With r2SCAN meta-GGA, we obtain for Ni7 Rh1 in Fm3̄m a net magnetic moment μ of 0.8 Bohr magnetons per atom.
Calculations on vanadium ditelluride in R3m (at 1.5 GPa) with optPBE-vdW yield a net magnetic moment μ of 0.3 Bohr magnetons per atom.
With DFT-LDA, we obtain for O6 Ru1 Sn1 Sr2 in P4/mmm a net magnetic moment μ of 0.0 Bohr magnetons per atom.
Calculations on VSn2PtS8 in P-3m1 (spins alternating (10-10) planes) with r2SCAN+rVV10 yield a net magnetic moment μ of 0.0 Bohr magnetons per atom.
With DFT (PBEsol), we obtain for Fe1 Mg2 N1 Pd1 in P4/mmm a net magnetic moment μ of 0.0 Bohr magnetons per atom.
Calculations on Ca1 Mn2 P2 in I4/mmm (+0.5% equibiaxial strain in (001)) with DFT-LDA yield a net magnetic moment μ of 0.3 Bohr magnetons per atom.
With BEEF-vdW, we obtain for Co2 Ge4 Nb3 in C2/m (at the lattice parameters of Co₂Hf₃Ge₄) a net magnetic moment μ of 0.1 Bohr magnetons per atom.
Calculations on SrCo2SiGe in I4mm (on the lattice of SrRh2SiGe) with DFT (PBEsol) yield a net magnetic moment μ of 0.1 Bohr magnetons per atom.
Calculations on MnPt9Au2 in P4/mmm with BEEF-vdW yield a net magnetic moment μ of 0.4 Bohr magnetons per atom.
Calculations on D019 Fe₃Ga (-3% equibiaxial strain in (0001)) with r2SCAN meta-GGA yield a net magnetic moment μ of 1.8 Bohr magnetons per atom.
Calculations on B1 Bi1 Mn1 O1 in Pmc2₁ with DFT-LDA yield a net magnetic moment μ of 0.0 Bohr magnetons per atom.
Calculations on Ni1 O8 V3 in Cm with r2SCAN meta-GGA yield a net magnetic moment μ of 0.2 Bohr magnetons per atom.
Calculations on Cu1 Mn1 Zn6 in P4/mmm (+1% equibiaxial strain in (001)) with DFT (PBEsol) yield a net magnetic moment μ of 0.4 Bohr magnetons per atom.
Calculations on Mn1 O1 P1 Si1 in Pmc2₁ with DFT (PBEsol) yield a net magnetic moment μ of 0.9 Bohr magnetons per atom.
Calculations on Cu1 O8 S2 Zn1 in C2/m (+0.75% equibiaxial strain in (001)) with DFT (PBEsol) yield a net magnetic moment μ of 0.1 Bohr magnetons per atom.
Calculations on Mg1 S4 V2 in Fd3̄m (parallel spins) with r2SCAN meta-GGA yield a net magnetic moment μ of 0.6 Bohr magnetons per atom.
Calculations on Cl6 In1 Mg1 V1 in P312 with MS-B86bl yield a net magnetic moment μ of 0.2 Bohr magnetons per atom.
Calculations on K2NiF4-type Sr₂FeO₄ (↑↓↑↓ spin order) with DFT (PBEsol) yield a net magnetic moment μ of 0.0 Bohr magnetons per atom.
With HSE06 hybrid DFT, we obtain for Au1 Co2 Cu1 Pt4 in P4mm (under biaxial strain of +3% in the (110) plane, other dimensions fixed) a net magnetic moment μ of 0.7 Bohr magnetons per atom.
Calculations on In1 Pd6 V1 in P4/mmm with HSE06 hybrid DFT yield a net magnetic moment μ of 0.2 Bohr magnetons per atom.
Calculations on Ge1 Mn1 S4 in C2/m with r2SCAN+rVV10 yield a net magnetic moment μ of 0.5 Bohr magnetons per atom.
Calculations on Au1 Hf1 Mn1 in I4mm (at the lattice parameters of HfPdMn) with HISS yield a net magnetic moment μ of 0.0 Bohr magnetons per atom.
With PBEsol0, we obtain for Ag1 F6 Ru1 in R3̄ (+2.4% strain applied along the [0001] axis) a net magnetic moment μ of 0.4 Bohr magnetons per atom.
Calculations on Sc2Co3Ir3B4 in P6/mmm (+2.25% shear strain between [1-100] and [0001]) with DFT (PBEsol) yield a net magnetic moment μ of 0.0 Bohr magnetons per atom.